Calculated properties

Task: estimate the N12-SX result for the Mg-Pd-Pt compound Mg$_5$Pd$_4$Pt (P4/mmm, No. 123) (+3.38% shear deformation between [100] and [001]).
Answer: calculated VBM–CBM gap 0.0 eV

Task: estimate the DFT-HSE06 result for UPtSn (P-62m) (+1.5% uniaxial strain along [1-100]).
Answer: calculated VBM–CBM gap 0.0 eV

Q: What does HISS give for ZnCdMnNbO$_6$ (P1, No. 1) (ferromagnetic order)?
A: The calculated VBM–CBM gap is 3.5 eV.

Q: What does HSE12s give for Mg$_4$SSe$_2$Te (C222, No. 21) (ε_[001] = +0.8%, uniaxial)?
A: The calculated VBM–CBM gap is 3.2 eV.

Q: What does HSE12s give for Co4NiPt4Cu (Cm) (at 6 GPa)?
A: The calculated VBM–CBM gap is 0.0 eV.

Q: What does DFT-HSE06 give for the W-Ru-Ni compound W$_2$Ru$_5$Ni (Amm2, No. 38) (-2% biaxial strain parallel to (001))?
A: The calculated VBM–CBM gap is 0.0 eV.

Task: estimate the GW (G0W0 from HSE06) result for LaSeO (Cmce).
Answer: calculated VBM–CBM gap 2.0 eV

Task: estimate the TPSSh result for C$_{10}$H$_8$BrN$_3$O$_2$ (P2$_1$/m, No. 11) (biaxially strained by +2% in the (001) plane, cell otherwise fixed).
Answer: calculated VBM–CBM gap 3.2 eV